Computed values

Task: estimate the transition-state theory on r²SCAN+rVV10 result for the etch step (*NH)SiF(CH3)2 + HF(g) + H2O(g) → *NH2 + H2O(g) + SiF2(CH3)2(g) (HF breaking the last Si-N back bond, with H2O as the proton's relay) on α-cristobalite SiO2(101) with 4.9 single silanols per nm² (1.63 nm² cell) (remark: this method missed its lab check on barriers; a higher saddle may lie on the way; the products lie above the transition state).
Answer: decadic logarithm of the barrier-crossing rate constant in s⁻¹ from the adsorbed state at 25 °C 0.8, decadic logarithm of the barrier-crossing rate constant in s⁻¹ from the adsorbed state at 250 °C 5.7 and decadic logarithm of the barrier-crossing rate constant in s⁻¹ from the adsorbed state at 600 °C 8.3

Task: estimate the transition-state theory on HSE06-D3(BJ)//r²SCAN+rVV10 result for the etch step (*N)2(*NH)SiF + HF(g) + H2O(g) → (*N)(*NH)SiF2 + *NH + H2O(g) (HF breaking the Si-N back bond (to *N), with H2O as the proton's relay) on amorphous Si3N4 slab bearing 4.3 NH2 and 4.3 NH per square nanometer of surface (at the Si that starts bonded to F at 1.61, N at 1.70, N at 1.78 and N at 1.82 Å, whose 1.78 Å bond breaks, 1.16 nm² cell) (remark: r2SCAN+rVV10 missed its lab check on barriers; a lower path may exist; its edge-sharing tetrahedra may be unusually reactive; one patch of a glass that a learned potential made; one site of one small amorphous model; the surface is metastable, as it has a lower form).
Answer: decadic logarithm of the barrier-crossing rate constant in s⁻¹ from the adsorbed state at 25 °C -19.9, decadic logarithm of the barrier-crossing rate constant in s⁻¹ from the adsorbed state at 250 °C -6.1 and decadic logarithm of the barrier-crossing rate constant in s⁻¹ from the adsorbed state at 600 °C 1.3